Computed values

With PBEsol, we obtain for the band of the rock of CH2 bonded to C and Si (mixed with the antisymmetric Si-O stretch of O bonded to C and Si; the higher in wavenumber of 2 such; one mode per cell) at the reacting site after the step O-H* + Si(nPr)(OMe)3 → O-Si(nPr)(OMe)2* + MeOH on α-cristobalite SiO2(101) surface with 4.9 single silanol groups per nm² (1.6 nm² cell) (remark: not checked against measurements; the product may have lower forms) an absolute IR intensity A per cell (E-field perpendicular to the surface) of 0.1 km/mol.

With PBEsol, we obtain for the band of the Si-H stretch of SiH bonded to four Si (one mode per cell) at the reacting site after the step SiH4(g) → SiH3* + H* (at an adatom and the nearest rest atom (bare Si and bare Si)) on clean Si(111)-2×2 with adatoms (1.5 nm² cell) (remark: not checked against measurements; the product may have lower forms) an absolute IR intensity A per cell (E-field perpendicular to the surface) of 44 km/mol.